{"compound": "isolated slab with 8 metal-atom layers built from bulk non-polar Pbcn ZrO2 in the (101) orientation", "system": "Miller indices referred to a 5.0 × 5.6 × 5.2 Å cell, clean surface", "method": "HSE06 on r²SCAN+rVV10 geometries", "remark": "not checked against measurements", "energy of the crystal that it was cut from relative to the bulk monoclinic (P21/c) phase [meV per cation]": 112.1}
{"compound": "a free-standing (100) film of 6 cation layers cut from cubic (Fm-3m) HfO2", "system": "bare, held to its symmetry", "method": "one-shot HSE06 on r²SCAN+rVV10 orbitals and geometries", "remark": "not checked against measurements", "energy of the crystal that it was cut from relative to the bulk monoclinic (P21/c) phase [meV per cation]": 238.1}